Computed values

The band of the O-H stretch of OH bonded to Si (one mode per cell) at the reacting site before the step O-Hf(C5H5)(OH)2* + H2O → O-Hf(OH)3* + CpH (earlier: HfCp(NMe2)3 binds at O-H and loses NMe2 as HNMe2, then H2O replaces the grafted group's NMe2 with OH, releasing HNMe2 (twice)) on α-cristobalite SiO2(101) with 4.9 single silanols per nm² (1.6 nm² cell) was studied in r2SCAN+rVV10 (remark: such values missed their lab check in r2SCAN+rVV10), where its harmonic frequency equals 3777 cm⁻¹, its anharmonic wavenumber estimated from a Morse potential equals 3587 cm⁻¹ and its harmonic band position after H → D exchange equals 2750 cm⁻¹.
Within HSE06 hybrid DFT, the (Si_Al–N_O) defect complex in α-Al₂O₃ (space group R3̄c) (charge +1, spin 1/2, about C1 symmetry, nucleus: O with 4 Al at 1.85 to 2.03 Å, 2.72 Å from the atom with the most spin) is found to have an isotropic ¹⁷O HFCC of -12.0 MHz, an A_dip(¹⁷O) (A∥ = A_iso + 2A_dip) of -6.51 MHz, a nuclear quadrupole coupling constant of ¹⁷O of 2.35 MHz, an asymmetry parameter η of 0.60, an integrated spin magnetization in the atom's Voronoi volume of 0.037 electrons and an atomic s spin population ρ_s (PAW sphere) of 0.002 electrons.
HfO₂ (space group Pca2₁) (polar orthorhombic, axes b < c < a, shear on the (110) plane along [001], other stress components relaxed) was studied in r2SCAN meta-GGA, where its G (small strain) equals 99 GPa.
Within PBEsol on rescaled r2SCAN geometries, OsSi (space group Pm3̄m) (remark: not checked against measurements) is found to have a bulk Sharvin conductance per unit area in the [011] direction at 300 K of 0.470 ×10¹⁵ S/m².
Within transition-state theory with Eckart tunneling on ωB97M-V//ωB97X-D3(BJ), the gas-phase reaction BBr₃ + PH₃ → BBr₂PH₂ + HBr (remark: this method missed its lab check on rates) is found to have a log10 of the high-pressure-limit rate constant (cm³ molecule⁻¹ s⁻¹) at 100 °C of -29.1, a log10 of the high-pressure-limit rate constant (cm³ molecule⁻¹ s⁻¹) at 200 °C of -25.7, a log10 of the high-pressure-limit rate constant (cm³ molecule⁻¹ s⁻¹) at 300 °C of -23.4 and a log10 of the high-pressure-limit rate constant (cm³ molecule⁻¹ s⁻¹) at 400 °C of -21.8.
Within LAK on r2SCAN geometries, a Zn atom (bonded to 4 O at 1.89 to 2.12 Å) in amorphous In-Zn oxide (In:Zn = 5:1) (defect-free, quenched sample 5) (remark: such values missed their lab check; a learned potential made the glass; the sign means little, as η is near 1) is found to have a ⁶⁷Zn quadrupolar coupling constant C_Q of -15.4 MHz.
Within HSE06 hybrid DFT, a Wᵢ center in luzonite-type Ga₃AlAs₄ (alloy with an ordered atomic arrangement) (remark: a lower state may be missing; a further charge may be stable; a charge may not be stable; this method missed its lab check) is found to have a most positive thermodynamically stable charge state of 3 e.
Within r2SCAN meta-GGA, an added nitrogen atom in amorphous Ti₃₅Si₂₂N₄₃ (ground-state site, average across supercells) (remark: a most stable site has a host atom moved to another place, and a lower one may have been missed; a learned potential made the glass) is found to have a shortest N–host distance of 1.72 Å and a number of nearest neighbours of N of 4.3.
Within GGA-PBEsol, ZrO₂:S in the polar Pca21 orthorhombic phase, 1.56% anion-site substitution (Zr₃₂O₆₃S supercell, zero stress) (remark: not checked against measurements) is found to have a mean optical dielectric constant of 5.65.
the reaction HCOOH* → CHOH* + O* on Ir(211) precovered with 12.8 F per nm² (1.09 nm² cell) was studied in harmonic transition-state theory on optB88-vdW//rev-vdW-DF2 (remark: the same calculation in rev-vdW-DF2 missed its lab check on clean surfaces' barriers; the layer rearranges into a higher form than its reference, and a lower one may exist; the barrier may be too low, as DFT didn't follow the whole path), where its log10 k_fwd (s⁻¹) at 200 °C equals -13.6, its log10 k_fwd (s⁻¹) at 300 °C equals -9.1, its log10 k_fwd (s⁻¹) at 400 °C equals -5.9, its log10 of the reverse rate constant in s⁻¹ at 300 °C, per site at unit coverages equals -4.0 and its decadic logarithm of the reactive sticking coefficient at 300 °C in the absence of blocking by the layer equals -16.4.
Within transition-state theory on RPBE//r2SCAN+rVV10, the reaction SiH4(g) + Cl* → SiH3* + HCl(g) (exchange with a surface group; the two bonds swap partners) at a surface Ge atom on Cl-terminated Ge(110) (surface cell area 1.36 nm²) (remark: not checked against measurements; includes the strain of a crowded layer) is found to have a log₁₀ of the rate of crossing the barrier from the gas, per free site, in s⁻¹, at p = 1 Torr and T = 300 °C of -26.0, a log₁₀ of the rate of crossing the barrier from the gas, per free site, in s⁻¹, at p = 1 Torr and T = 400 °C of -21.7 and a log₁₀ of the rate of crossing the barrier from the gas, per free site, in s⁻¹, at p = 1 Torr and T = 500 °C of -18.5.
Within LAK on r2SCAN geometries, a Ga atom (bonded to 4 O at 1.79 to 1.89 Å) (the lower in coupling of 2 such) in amorphous indium-gallium oxide (1:1 In:Ga) (quenched, defect-free, sample ID 5) (remark: such values missed their lab check; a learned potential made the glass) is found to have a quadrupole interaction constant C_Q of the ⁷¹Ga nucleus of -20.7 MHz.
Within a mean-field microkinetic model on RPBE//rev-vdW-DF2 (worse than guessing on published processes), thermal ALD of TiN on N/Ti-terminated TiN(100) from Ti(N(CH3)2)2Cl2, then NH3 (doses: 10 Pa for 2 s then 100 Pa for 10 s, with 5 s purges) (remark: this model missed its lab check; the model lacks some of a nitride's states, so a lack of growth may be false; growth from the precursor alone may be false; the model has no sink for the precursor's carbon, so any that stays limits growth; no growth of TiN; that may be false, as this functional puts deposition too far uphill) is found to have a net GPC (N, 400 °C) of 0.00 atoms/nm² and a net GPC (Ti, 400 °C) of 0.00 atoms/nm².
one B atom on free-standing single-layer 1H-WS₂ with an opposite-face S divacancy of minimal separation (at its landing site) was studied in r2SCAN+rVV10, where its distance from the midplane of the sheet equals 0.88 Å, its net atomic charge of B from Bader analysis equals -0.59 e, its site-projected magnetic moment of B inside its PAW sphere equals 0.07 μB, its smallest separation between the guest boron and any tungsten atom of the host sheet equals 2.02 Å, its largest shift in position of a sheet atom equals 0.26 Å and its total spin magnetic moment equals 1 μB.
A C_O center in α-Ga₂O₃ was studied in HSE06 hybrid DFT (remark: a further charge may be stable), where its most positive thermodynamically stable charge state equals 6 e.
Be on In's site next to P on In's site in zinc-blende InP (space group F-43m) (charge -1, Cs symmetry, local vibrational mode: the 2nd highest of 13 found about its light atoms) was studied in HSE06 at r2SCAN's lattice (remark: further local modes may be missing; the cell may be too small), where its vibrational wavenumber in the harmonic approximation using a cell with 64 sites and a single k point equals 479 cm⁻¹.